Simulation summary

a (10$\bar{1}$1)-oriented 14H-silicon carbide surface (P3m1) (top layer SiC (out of Si$_3$C$_3$), then Si, C (out of SiC), Si (out of SiC), C, Si$_2$C$_2$ (out of Si$_3$C$_3$), Si, SiC, C, Si, C, SiC$_2$ (out of Si$_2$C$_2$) and Si$_3$C$_3$) was studied in r2SCAN, where its WF equals 4.66 eV. Experiment gives SiC (4H, P63mc) a work function of 4.5 eV.
Within r2SCAN, the (010) surface of Sc3Ge7 (Cmmm) (ending in half a plane of Ge over ScGe) is found to have a WF of 4.77 eV.
The (101) surface plane of nickel germanide Ni$_3$Ge$_2$ (Pmma) (top layer a half layer of Ge, then Ge and Ni) was studied in r2SCAN, where its WF equals 4.70 eV.
The (001) surface of Y5Ni2Bi (I4/mcm) (ending in 2 Y over YNi2) was studied in r2SCAN, where its WF equals 2.94 eV.